We ran DFT-r2SCAN on a-Ca68Ti20La12 (remark: a learned potential made the glass; the alloy has partly unmixed; some cells are partly ordered) and found that its phonon heat capacity C_v(100 K) in the harmonic approximation is 0.358 J g⁻¹ K⁻¹, its phonon heat capacity C_v(150 K) in the harmonic approximation is 0.410 J g⁻¹ K⁻¹, its phonon heat capacity C_v(200 K) in the harmonic approximation is 0.432 J g⁻¹ K⁻¹, its phonon heat capacity C_v(250 K) in the harmonic approximation is 0.444 J g⁻¹ K⁻¹, its phonon heat capacity C_v(300 K) in the harmonic approximation is 0.450 J g⁻¹ K⁻¹ and its phonon heat capacity C_v(400 K) in the harmonic approximation is 0.457 J g⁻¹ K⁻¹.
When non-crystalline Si0.35Ba0.33Al0.32O1.025N0.324 is calculated with r²SCAN+rVV10 (remark: a learned potential made the glass; this method failed its lab check; its conductivities tend to be low), the κ_AF(600 K) is 0.729 W/(m K).
When non-crystalline 59HfO2·41ZrO2 is calculated with r²SCAN+rVV10 (remark: a learned potential made the glass), the mean Born effective charge of hafnium is 5.07 e, the mean Born effective charge of oxygen is -2.54 e and the mean Born effective charge of zirconium is 5.09 e.
When non-crystalline 66.7TiO2·24GeO2·9.3Nb2O5 is calculated with DFT-r2SCAN (remark: a learned potential made the glass), the static dielectric constant ε_0 is 19.808.